Formula; Case; Method; Mg-N bond length of the newly formed bond in the product [Å]
β-Si3N4(0001) with 6.0 NH2 and 6.0 NH per nm²; reaction N-H* + MgCp2 → N-Mg(C5H5)* + CpH (first ligand exchange), 1.50 nm² cell; r2SCAN+rVV10; 2.01